First-principles data

Task: estimate the harmonic transition-state theory on r2SCAN+rVV10//rev-vdW-DF2 result for N2O* → N2* + O* on Mo(110) precovered with 2.7 CH2CHCH2/nm² (1.12 nm² cell) (remark: the same calculation in rev-vdW-DF2 missed its lab check on clean surfaces' barriers; an adsorbed state may be short-lived; it may split as it lands).
Answer: 200 °C forward rate constant, log10(k/s⁻¹) 12.7, 300 °C forward rate constant, log10(k/s⁻¹) 12.7 and 400 °C forward rate constant, log10(k/s⁻¹) 12.8